Simulation summary

According to r2SCAN+rVV10, a surface Ti atom (bonded to 8 Si, and to N of the adsorbate; level with the adsorbate-free surface's top heavy atom) beside intact adsorbed NH3 on TiSi2(001) (Strukturbericht C54, clean surface) (areal coverage of 0.64 per square nanometer) (remark: the thin slab distorts; the surface is metastable, as it has a lower form) has a shortest Ti–Si bond of 2.57 Å, a largest bond length d(Ti–Si) of 2.92 Å and a Ti(surface)-N(adsorbate) bond distance of 2.24 Å.